First-principles data

Crystal	Symmetry	Method	Remark	Result
Y5Os2O12	C2/m	r²SCAN	-	energy above hull 7 meV/atom; cohesive energy 6.71 eV/atom; density 6.79 g/cm³; formation energy with spin-orbit coupling -2.981 eV/atom
NbVP	No. 62	r²SCAN	-	states at the Fermi level 0.60 per eV per atom
Mg₃AuZn₈	No. 160	r²SCAN	-	mean Bader charge (Mg) 1.58 e; mean Bader charge (Au) -1.02 e; mean Bader charge (Zn) -0.47 e
GaSi₂₃	No. 223	r²SCAN	metallic, and in good metals electrons carry most of the heat	bulk over shear modulus 1.64; longitudinal sound speed 8.18 km/s; transverse sound speed 4.74 km/s; mean sound speed 5.26 km/s; Debye temperature 558 K; minimum lattice thermal conductivity 1.2 W/(m K)
Pd₅B	No. 14	r²SCAN	-	shear modulus 43.7 GPa; Young's modulus 121 GPa; Poisson ratio 0.38; density 10.9 g/cm³; hydrostatic bulk modulus 173 GPa; universal anisotropy index 0.07
MAX-phase V₂GaN	-	r²SCAN	-	interband ε2 (0.5 eV) 48; interband ε2 (0.75 eV) 35; interband ε2 (1 eV) 29; interband ε2 (1.25 eV) 26; interband ε2 (1.5 eV) 27; interband ε2 (2 eV) 20
Sc₂InO	No. 63	r²SCAN	-	mean Bader charge (Sc) 1.54 e; mean Bader charge (In) -1.56 e; mean Bader charge (O) -1.52 e
Mn3Ta2Se8	Pbam	r²SCAN	-	states at the Fermi level per eV per atom of its element (Mn 3d) 0.29; states at the Fermi level per eV per atom of its element (Ta 5d) 0.50; states at the Fermi level per eV per atom of its element (Se 4p) 0.060
C32H20Co2N2O8	C2/m	r²SCAN+rVV10 shifted to the HSE06 gap	-	onset of direct absorption at 1 per μm 2.85 eV; calculated onset above band gap 0.02 eV; onset of direct absorption at 10 per μm 2.93 eV; direct absorption at 589 nm 0.00 per μm; efficiency of an ideal solar cell 0.5 μm thick by direct absorption 4.9 %
BiIn₂TaO₈	No. 65	r²SCAN	-	quadrupole coupling size (In) 99.2 MHz; highest NQR line (In) 16.0 MHz; field gradient Vzz (Ta) 28.7 ×10²¹ V/m²; field gradient's asymmetry (Ta) 0.75; quadrupole coupling size (Ta) 2202 MHz; highest NQR line (Ta) 444 MHz
Mg2RhIn5	Cmcm	r²SCAN	-	volume 22.0 Å³/atom
La₂FeSbO₇	No. 74	r²SCAN+U	-	mean Bader basin volume (La) 17.8 Å³; mean Bader basin volume (Fe) 8.1 Å³; mean Bader basin volume (Sb) 9.2 Å³; mean Bader basin volume (O) 13.6 Å³
RbPuSe₄	No. 125	HSE06	-	calculated least direct gap 1.83 eV
ScNiPtGa	No. 164	r²SCAN	-	plasma frequency 4.39 eV; rms Fermi velocity 4.47 ×10⁵ m/s; resistivity times mean free path 12.6 ×10⁻¹⁶ Ω m²; lowest plasma frequency 3.33 eV; highest plasma frequency 4.84 eV; resistivity times mean free path along best axis 10.6 ×10⁻¹⁶ Ω m²
Ba2MgSn	Fm-3m	r²SCAN	-	bulk modulus 24 GPa
SrAuScTe₃	No. 11	r²SCAN + spin-orbit coupling	-	valence spin splitting 0.00 meV; valence spin splitting coefficient α 0.00 eV Å; conduction spin splitting 0.00 meV; conduction spin splitting coefficient α 0.00 eV Å